Computed values

[DFT (PBEsol)] VNb2TaO8 (#6), +4.5% [010]/[100] shear strain: average nearest-neighbor distance = 1.965 Å, shortest V nearest-neighbour distance = 1.945 Å, longest V bond length in the first coordination shell = 2.044 Å
[DFT (PBE)] ordered Mg0.75Zn0.25O (#221), biaxially strained by +2% in the (001) plane, cell otherwise fixed: average nearest-neighbor distance = 2.136 Å, shortest O nearest-neighbour distance = 2.136 Å, longest O bond length in the first coordination shell = 2.179 Å
[DFT (PBE)] PbSi3C (#12), lattice parameters set to SnSi3C values: average nearest-neighbor distance = 2.096 Å, Pb-site bond length averaged over the 4 nearest neighbours = 2.918 Å
[DFT (PBEsol)] corundum-type Ga2O3, +1.5% [0001]/[1-100] shear strain: average nearest-neighbor distance = 1.928 Å, shortest Ga nearest-neighbour distance = 1.926 Å, longest Ga bond length in the first coordination shell = 2.097 Å
[DFT (PBE)] Mn3SnO (#166), lattice parameters set to Mn3SnC values: average nearest-neighbor distance = 2.116 Å, O-site bond length averaged over the 6 nearest neighbours = 1.964 Å
[DFT-LDA] CsPbBr2Cl (#123), biaxially strained by +2% in the (110) plane, cell otherwise fixed: average nearest-neighbor distance = 3.106 Å, shortest Cs nearest-neighbour distance = 4.057 Å, longest Cs bond length in the first coordination shell = 4.178 Å
[DFT (PBE)] NiAs-type MoN, biaxially strained by +1.5% in the (0001) plane, cell otherwise fixed: average nearest-neighbor distance = 2.196 Å, shortest N nearest-neighbour distance = 2.196 Å, longest N bond length in the first coordination shell = 2.196 Å
[DFT (PBEsol)] baddeleyite-type TiO2, biaxially strained by +3% in the (100) plane, cell otherwise fixed: average nearest-neighbor distance = 1.898 Å, shortest Ti nearest-neighbour distance = 1.868 Å
[r2SCAN meta-GGA] Sc3BPb (Pm-3m), +3% shear strain between [110] and [001]: average nearest-neighbor distance = 2.522 Å, shortest B nearest-neighbour distance = 2.336 Å, longest B bond length in the first coordination shell = 2.336 Å
[DFT (PBEsol)] TiTa2CN2 (P-6m2), on the lattice of TiW2CN2: average nearest-neighbor distance = 2.153 Å, Ta-site bond length averaged over the 6 nearest neighbours = 2.188 Å
[rev-vdW-DF2] Ge3Sn2C3 (#156), +3.6% uniaxial deformation along [0001], cell otherwise fixed: average nearest-neighbor distance = 2.071 Å, shortest Sn nearest-neighbour distance = 2.224 Å, longest Sn bond length in the first coordination shell = 3.003 Å
[DFT (PBE)] Cs2SnICl5 (I4mm), +3% biaxial strain in the (100) plane, other dimensions held: average nearest-neighbor distance = 2.849 Å, shortest Cl nearest-neighbour distance = 2.469 Å, longest Cl bond length in the first coordination shell = 2.494 Å
[rev-vdW-DF2] Mn2P2S3Se3 (#146), biaxially strained by +3% in the (0001) plane, cell otherwise fixed: average nearest-neighbor distance = 2.245 Å, shortest P nearest-neighbour distance = 2.069 Å, longest P bond length in the first coordination shell = 2.233 Å
[DFT-LDA] ordered Ga0.5Al0.5N (#156), +2.25% [11-20]/[1-100] shear strain: average nearest-neighbor distance = 1.895 Å, shortest Al nearest-neighbour distance = 1.887 Å, longest Al bond length in the first coordination shell = 1.898 Å
[DFT (PBEsol)] Hf2TiNbN4 (#65), biaxially strained by +1% in the (001) plane, cell otherwise fixed: average nearest-neighbor distance = 2.193 Å, shortest N nearest-neighbour distance = 2.169 Å, longest N bond length in the first coordination shell = 2.268 Å
[DFT (PBEsol)] CdZrSb2 (#160), lattice parameters set to CdTiSb2 values: average nearest-neighbor distance = 2.801 Å, Zr-site bond length averaged over the 7 nearest neighbours = 3.009 Å
[DFT (PBEsol)] Zr3Ta5C8 (#166), +1.6% uniaxial deformation along [0001], cell otherwise fixed: average nearest-neighbor distance = 2.255 Å, shortest Ta nearest-neighbour distance = 2.235 Å, longest Ta bond length in the first coordination shell = 2.249 Å
[DFT-LDA] Hg4CdTe5 (Imm2), on the lattice of Hg4ZnTe5: average nearest-neighbor distance = 2.751 Å, Cd-site bond length averaged over the 4 nearest neighbours = 2.745 Å
[DFT (PBE)] ordered GaP0.5As0.5 (#8), lattice parameters set to In2PAs values: average nearest-neighbor distance = 2.597 Å, Ga-site bond length averaged over the 4 nearest neighbours = 2.630 Å
[DFT (PBEsol)] Hg2STe (P3m1), +1% biaxial strain in the (0001) plane, other dimensions held: average nearest-neighbor distance = 2.634 Å, shortest Te nearest-neighbour distance = 2.787 Å, longest Te bond length in the first coordination shell = 2.831 Å
[DFT (PBEsol)] V2NiGaN (#123), lattice parameters set to Mn2NiGaN values: average nearest-neighbor distance = 2.021 Å, V-site bond length averaged over the 2 nearest neighbours = 1.857 Å
[DFT (PBEsol)] GeSb2Se2Te2, atomically thin sheet, in-plane strain: +1.2%, biaxial: average nearest-neighbor distance = 2.850 Å, z_max − z_min of the atomic positions = 10.49 Å, shortest Ge nearest-neighbour distance = 2.648 Å, longest Ge bond length in the first coordination shell = 2.648 Å
[DFT (PBE)] Hf2ZrTi2N5 (#8), biaxially strained by +2.4% in the (010) plane, cell otherwise fixed: average nearest-neighbor distance = 2.224 Å, shortest N nearest-neighbour distance = 2.207 Å, longest N bond length in the first coordination shell = 2.346 Å
[DFT (PBEsol)] Mo4S6TeSe, atomically thin sheet, in-plane strain: +1.5%, biaxial: average nearest-neighbor distance = 2.434 Å, z_max − z_min of the atomic positions = 3.454 Å, shortest S nearest-neighbour distance = 2.393 Å, longest S bond length in the first coordination shell = 2.414 Å